Computed values

GGA-PBEsol run on Cu3AsSe4 (space group P-43m) finished: Poisson's ratio (Voigt–Reuss–Hill average) = 0.372, polycrystalline longitudinal sound velocity = 4.181 km/s, shear sound speed (polycrystalline) = 1.888 km/s, Θ_D (elastic) = 229.2 K; vs experimental value: Cu3AsSe4 (I-42m): longitudinal speed of sound = 3.5 km/s (298 K, ultrasound), transverse speed of sound = 2.1 km/s (298 K, ultrasound); Cu3AsSe4 (sphalerite, F-43m): Debye temperature = 169 K
r2SCAN meta-GGA run on Al6AsN5 (space group Cm) finished: enthalpy of formation = -1.26 eV atom⁻¹
r2SCAN meta-GGA run on tetragonal SrYFe₂O₅ (space group No. 123) finished: mass density = 5.551 g/cm³, avg. NN distance r_NN = 2.097 Å, lattice constant a = 3.879 Å, cell parameter along the c axis = 7.321 Å, mean Sr-site bond distance (CN = 12) = 2.887 Å
PBEsol+DMFT run on B2 TiRu finished: largest paramagnetic-state d-shell local moment at long times = 0.050 Bohr magnetons, largest instantaneous d-shell magnetic moment = 1.556 Bohr magnetons, quasiparticle mass enhancement = 1.115
PET-OMat-S (machine-learned potential) run on Nb2WO8 (space group Cm) (remark: without LO-TO splitting) finished: highest phonon wavenumber at q = 0 (without LO–TO splitting) = 973 cm-1
HSE06+D3 run on Sn2Pt3S5Se5 (space group P3m1) finished: calculated minimum direct energy gap = 1.647 eV
SevenNet-0 (machine-learned potential) run on rhombohedral Hg₄SSe₂Te (space group No. 160) finished: cell volume per atom = 31.3 Å^3/atom
PBEsol+D3(BJ) run on monoclinic PbH₃BCl₅NSi (space group No. 11) finished: hole eff. mass (directional harmonic avg.) = 3.167 m₀
rVV10 run on monoclinic C₃Cl₃N₃ (space group No. 15) finished: average electron effective mass = 2.13 m₀
HSE06 hybrid DFT run on orthorhombic Ag₂SnS₂Te (space group No. 36), +1.5% uniaxial strain along [100] finished: calculated band-gap energy = 1.20 eV
revTPSS run on monoclinic Sn₂PN₃ (space group No. 4) finished: calculated band-gap energy = 0.00 eV
r2SCAN meta-GGA run on Y3HfZn2Al6 (space group R3m) finished: mass density = 5.378 g/cm³, avg. NN distance r_NN = 2.833 Å, lattice constant a = 5.466 Å, cell parameter along the c axis = 26.42 Å, mean Y-site bond distance (CN = 16) = 3.235 Å
DFT-LDA run on tetragonal TaNb (space group No. 129) finished: DOS near E_F (about ±0.4 eV) = 1.395 states/eV per atom
EAM (force field) run on tetragonal Zr₅Cu₃ (space group No. 123) (remark: doubtful: it relaxed to a cell whose proportions differ from the given one's by over 8%) finished: cell volume per atom = 17.9 Å^3/atom
r2SCAN meta-GGA run on orthorhombic Zn₂CdSe₃ (space group No. 36), on the lattice of Zn2CdS3 finished: average electron effective mass = 0.14 m₀
SevenNet-l3i5 (machine-learned potential) run on orthorhombic BiNiO₃ (space group No. 74) (remark: doubtful: it relaxed to a cell whose proportions differ from the given one's by over 8%) finished: bulk modulus B_0 = 65 GPa
rSCAN run on tetragonal Rb₂SBr₄ (space group No. 139) finished: average electron effective mass = 0.75 m₀
GGA-PBEsol run on monoclinic ScBN₂ (space group No. 12), +1% uniaxial strain along [100] finished: cell volume per atom = 9.1 Å^3/atom
GGA-PBEsol run on V5Mn3 (space group P4/mmm) finished: mass density = 7.394 g/cm³, avg. NN distance r_NN = 2.459 Å, lattice constant a = 2.855 Å, cell parameter along the c axis = 11.56 Å, mean first-shell distance ⟨R⟩ for the V site = 2.604 Å
GGA-PBEsol run on tetragonal Mg₃Lu₄Ga (space group No. 123) finished: spectral reflectance at 589 nm = 58.32 %, RI at 589 nm = 2.358, extinction coefficient at 589 nm = 3.370, RI at 193 nm = 1.081, extinction coefficient at 193 nm = 2.119
B3LYP run on Kr (space group Fm-3m), at 4.5 GPa finished: calculated minimum direct energy gap = 9.319 eV; vs experimental value: Kr (solid, Fm-3m) at ambient pressure: band gap = 11.7 eV (20 K, optical absorption)
PET-OMat-S (machine-learned potential) run on orthorhombic Sc₂Mn₄SiGeC₂ (space group No. 38) finished: cell volume per atom = 13.0 Å^3/atom
HSE06 hybrid DFT run on PbTiAs2O8 (space group C2/m), +4.5% biaxial strain in the (010) plane, other dimensions held finished: calculated band-gap energy = 4.19 eV
HSE06 hybrid DFT run on rhombohedral Tl₃SbF₆ (space group No. 146) finished: calculated band-gap energy = 4.27 eV
AM05 run on trigonal TaHf₇N₄ (space group No. 156), +1.6% biaxial strain in the (0001) plane, other dimensions held finished: calculated band-gap energy = 0.00 eV
r2SCAN meta-GGA run on orthorhombic Pb₂SnS₃ (space group No. 59), +1% biaxial strain in the (001) plane, other dimensions held finished: E_strain = 2.052 meV/atom, average in-plane stress (tensile positive) = 1.285 GPa
r2SCAN+D3(BJ) run on tetragonal MgSn₃O₄ (space group No. 107), on the lattice of CdSn3O4 finished: hole eff. mass (directional harmonic avg.) = 1.166 m₀
r2SCAN meta-GGA run on trigonal Ba₃Sc₂HfO₉ (space group No. 164) finished: cell volume per atom = 14.6 Å^3/atom
GGA-PBEsol run on trigonal WTi₂S₆ (space group No. 162) finished: spectral reflectance at 589 nm = 50.33 %, RI at 589 nm = 3.030, extinction coefficient at 589 nm = 2.857, RI at 193 nm = 1.704, extinction coefficient at 193 nm = 1.668
DFT-LDA run on cubic Pt₂Si (space group No. 225) (remark: without LO-TO splitting) finished: highest phonon wavenumber at q = 0 (without LO–TO splitting) = 344 cm-1
r2SCAN meta-GGA run on tetragonal Ca₄BiS₂Cl (space group No. 139) finished: bulk modulus B_0 = 46 GPa
r2SCAN meta-GGA run on tetragonal MnPdN₂ (space group No. 122), -3.6% uniaxial strain along [100] finished: cell parameter along the c axis = 8.571 Å, mass density = 7.121 g/cm³, avg. NN distance r_NN = 1.850 Å, d_min(N–first shell) = 1.763 Å, maximum distance from N to its first-shell neighbors = 1.782 Å, average transverse strain = 1.602 %